Calculations on a (110) film of Ti2TaBi (about 12 Å thick) with PBEsol yield a density of states N(E) averaged over approximately E<sub>F</sub> ± 0.2 eV of 0.872 states/eV per atom. Calculations on Mg3 Sr4 (Cmmm, #65) with PBEsol yield a density of states N(E) averaged over approximately E<sub>F</sub> ± 0.4 eV of 1.075 states/eV per atom. With LDA, we obtain for the (100) facet of Ag1 Pt2 (P2<sub>1</sub>/m, #11) (8.1-Å-thick slab) a vacuum work function of 5.22 eV. Calculations on a neutral iridium antisite on the rhodium site (next to 2 Ir and 10 Rh) in Ir1 Rh3 (Pmmm, #47) (32-atom cell, Ir-rich growth conditions) with HSE06 (remark: doubtful: it includes the strain energy of another functional's geometry) yield a formation enthalpy of -0.02 eV. Calculations on the neutral gallium self-interstitial in B1 Ga1 P2 (Pmc2<sub>1</sub>, #26) (supercell of 32 atoms) with DSH yield a calculated largest E<sub>g</sub> near the Fermi energy of 0.527 eV, a calculated energy separation between the highest filled and lowest empty states of 0.527 eV, a total magnetic moment per cell of 1 μ_B and a largest local magnetic moment (spin contribution) of 0.092 μ_B. Calculations on the (001) surface of SrAgVTe3 (P21/m) (9.4 Å film) with PBEsol yield a vacuum work function of 4.67 eV. With HSE06, we obtain for the (001) surface of FeZn2 (Cmcm) (6.3 Å film) a density of states N(E) averaged over approximately E<sub>F</sub> ± 0.2 eV of 0.332 states/eV per atom and a largest local magnetic moment (spin contribution) of 3.240 μ_B. With optB88-vdW, we obtain for Mo1 Re1 S4 (Pc, #7) a formation energy from the elements of -0.83 eV per atom. Calculations on molybdenum substituting for titanium (5-fold site) in N3 Ti4 (Cmmm, #65) (substitution level 1/16) with PBEsol yield a ΔE<sub>sub</sub> of 2.46 eV. Calculations on iron substituting for lead in scrutinyite (PbO<sub>2</sub>) (with 6.25% iron) with r2SCAN (remark: doubtful: the moment doesn't fit the electron count, so bands are partly filled on this k-mesh) yield a total magnetic moment per cell of 2.996 μ_B and a largest local magnetic moment (spin contribution) of 2.318 μ_B. With HSE06, we obtain for Cr substituting for Mn in PdBi2MnO6 (R3) (1 in 4) (remark: not the ground state; doubtful: the cells may be in different spin or electronic states, so their differences needn't come from the stated change) a calculated energy separation between the highest filled and lowest empty states of 0.000 eV and a total magnetic moment per cell of 13 μ_B. Calculations on Ti2MoGa2 (P4/mbm) with SevenNet-0 (machine-learned potential) yield a lowest zone-centre optic mode frequency (negative when imaginary) of 66.19 cm⁻¹. With r2SCAN, we obtain for Cd2 Lu1 Ni8 Y1 (P-4m2, #115) a density of states N(E) averaged over approximately E<sub>F</sub> ± 0.4 eV of 0.791 states/eV per atom and a ΔE<sub>mix</sub> vs. F-43m YNi<sub>4</sub>Cd and F-43m LuNi<sub>4</sub>Cd of 0.282 meV atom⁻¹. With PBEsol, we obtain for the (10-10) facet of Al5 N6 Sc1 (P31m, #157) (4.8-Å-thick slab) a surface energy γ of 2.37 J/m². With PET-MAD-S 1.6 (machine-learned potential), we obtain for a neutral radium vacancy in Ag1 As2 Li1 Ra1 (I-4m2, #119) (relative to the pure elements, supercell of 25 atoms) a formation enthalpy of 3.59 eV. Calculations on Si1 Ta1 V1 (Pnma, #62) with SCAN+rVV10 (remark: doubtful: it includes the strain energy of another functional's geometry) yield a formation energy from the elements of -0.63 eV per atom. With r2SCAN, we obtain for W9Mo2Si16 (C2) (middle pair) (remark: doubtful) a binding energy E<sub>b</sub> of the defect pair (negative for attraction) of -1.429 eV. Calculations on the (0001) facet of In2 Ir1 Zn1 (P6<sub>3</sub>/mmc, #194) (8.6-Å-thick slab) with optB88-vdW yield a density of states N(E) averaged over approximately E<sub>F</sub> ± 0.2 eV of 0.479 states/eV per atom. Calculations on C1 Mg2 Rh6 (Fm-3m, #225) with r2SCAN+D3(BJ) yield a formation energy from the elements of -0.30 eV per atom. With PBEsol, we obtain for the (010) surface of Mg6SSe5 (C2/m) (11.5 Å film) an E<sub>vac</sub> − E<sub>CBM</sub> of 3.80 eV. With r2SCAN, we obtain for Co2 P2 Y1 (P-3m1, #164) a density of states N(E) averaged over approximately E<sub>F</sub> ± 0.4 eV of 0.641 states/eV per atom. Calculations on the (0001) facet of D019 Ni<sub>3</sub>In (6.2-Å-thick slab) with HSE12s (remark: doubtful: it includes the strain energy of another functional's geometry) yield a surface energy γ of 0.58 J/m². With OFR2, we obtain for a neutral rhodium vacancy (10-fold site) in In7 Rh5 (I4mm, #107) (36-atom cell, Rh-rich growth conditions) (remark: doubtful: it includes the strain energy of another functional's geometry) a formation enthalpy of 0.99 eV. Calculations on Ta3NbPt8 (Immm) with HSE06 yield a density of states N(E) averaged over approximately E<sub>F</sub> ± 0.4 eV of 0.304 states/eV per atom. Calculations on ordered Ge<sub>0.125</sub>Si<sub>0.875</sub> (R-3m, #166) (+0.8% in-plane biaxial strain, (0001)-oriented (pseudocubic {111})) with HSE12 yield a density of states N(E) averaged over approximately E<sub>F</sub> ± 0.4 eV of 0.360 states/eV per atom. With GFN1-xTB (tight binding), we obtain for C1 Si1 (P3m1, #156) a calculated largest E<sub>g</sub> near the Fermi energy of 2.232 eV and a calculated energy separation between the highest filled and lowest empty states of 2.232 eV. Measurements on C1 Si1 (phase not stated) find a band gap of 3.2 eV. Calculations on the (110) facet of Al4 La1 Y5 (P4/mmm, #123) (5.0-Å-thick slab) with r2SCAN yield an average nearest-neighbor distance of 3.075 Å, a z<sub>max</sub> − z<sub>min</sub> of the slab's atomic positions of 3.380 Å and a minimum interatomic distance of 3.023 Å. With HSE06, we obtain for tellurium substituting for chlorine (site 1 of 2) in Cl6 K1 Na2 Y1 (R3, #146) (substitution level 1/18) a ΔE<sub>sub</sub> of 3.30 eV. With HSEsol, we obtain for a neutral oxygen vacancy (site 2 of 4) in As1 Ni1 O2 (P1, #1) (supercell of 32 atoms) (remark: not the ground state) a calculated largest E<sub>g</sub> near the Fermi energy of 1.501 eV, a calculated energy separation between the highest filled and lowest empty states of 1.501 eV, a total magnetic moment per cell of 8 μ_B and a largest local magnetic moment (spin contribution) of 1.704 μ_B. With HSE06, we obtain for the (001) facet of Bi1 O4 Ru1 (P2<sub>1</sub>/c, #14) (11.0-Å-thick slab) (remark: doubtful: it includes the strain energy of another functional's geometry) a surface energy γ of 0.43 J/m². Calculations on the (11-20) facet of Ru4 V3 Zn1 (R-3m, #166) (6.3-Å-thick slab) with HSE06 yield a density of states N(E) averaged over approximately E<sub>F</sub> ± 0.2 eV of 0.476 states/eV per atom. Calculations on Au1 Y3 Zn2 (P-3m1, #164) with HSE06 yield a density of states N(E) averaged over approximately E<sub>F</sub> ± 0.2 eV of 0.554 states/eV per atom.